tetragonal Pt8B3C in P422, No. 89, using the Fe8B3C cell parameters by HSE06 hybrid DFT -> calculated VBM–CBM gap 0.00 eV
trigonal KScTe2 in P-3m1, No. 164, using the ScAgTe2 cell parameters by evGW@r²SCAN -> calculated VBM–CBM gap 2.15 eV
open-framework Si (Si24) in Cmcm by GFN1-xTB (tight binding) -> calculated VBM–CBM gap 0.47 eV [measured: band gap = 1.35 eV (Si24, quasi-direct)]
monoclinic CdSr2PAs in P2_1/m, No. 11 by DFT-LDA (remark: doubtful: a reported test of magnetic order or of stability may not show what is said of it) -> calculated VBM–CBM gap 0.56 eV